Computed values

compound & symmetry & case & method & V/N [Å3/atom] \\
\hline
BiSb3Se6 & Pm & - & SCAN+rVV10 & 27.7 \\
ordered Sr0.75Ca0.25O & Pm-3m & +1% uniaxial deformation along [001] & PET-OMat-S (machine-learned potential) & 16.9 \\